First-principles data

crystal, theory, remark, result
amorphous Ge33Te6Se61 (at.%), r²SCAN with HSE06's shift, "a learned potential made the glass; this method failed a lab check: Tauc gap, between like materials", computed Tauc gap 1.373 eV
amorphous Hf75Si25 oxide, r²SCAN with HSE06's shift, a learned potential made the glass, computed Tauc gap 5.694 eV; refractive index (633 nm) 1.941
amorphous Ga19As36Se45 (at.%), r²SCAN with HSE06's shift, "a learned potential made the glass; this method failed a lab check: Tauc gap, between like materials", computed Tauc gap 1.312 eV
"amorphous SiO2–BaO (70 mol% SiO2, 30 mol% BaO)", r²SCAN with HSE06's shift, a learned potential made the glass, computed Tauc gap 6.136 eV; refractive index (633 nm) 1.602
amorphous Si0.8Al0.2O0.38N1.02, r²SCAN with HSE06's shift, a learned potential made the glass, computed Tauc gap 4.900 eV; refractive index (633 nm) 1.917
amorphous Ge14Sb18Te51Se17 (at.%), r²SCAN with HSE06's shift, "a learned potential made the glass; this method failed a lab check: Tauc gap, between like materials", computed Tauc gap 0.785 eV
amorphous Ge28Sb35Te37 (at.%), r²SCAN with HSE06's shift, "a learned potential made the glass; this method failed a lab check: Tauc gap, between like materials", computed Tauc gap 0.286 eV
amorphous Si74B18Li8 oxide, r²SCAN with HSE06's shift, a learned potential made the glass, computed Tauc gap 7.798 eV; refractive index (633 nm) 1.483
amorphous Al2O3-Y2O3 (molar ratio 64:36), r²SCAN with HSE06's shift, a learned potential made the glass, computed Tauc gap 5.731 eV; refractive index (633 nm) 1.793
amorphous Ge39As7Te30Se24 (at.%), r²SCAN with HSE06's shift, "a learned potential made the glass; this method failed a lab check: Tauc gap, between like materials", computed Tauc gap 0.845 eV
"amorphous HfO2–Al2O3–ZrO2 (75.6 mol% HfO2, 16.3 mol% Al2O3, 8.1 mol% ZrO2)", r²SCAN with HSE06's shift, a learned potential made the glass, computed Tauc gap 5.529 eV; refractive index (633 nm) 2.007
"amorphous HfO2–La2O3–Al2O3 (74.2 mol% HfO2, 15.1 mol% La2O3, 10.7 mol% Al2O3)", r²SCAN with HSE06's shift, a learned potential made the glass, computed Tauc gap 5.498 eV; refractive index (633 nm) 2.016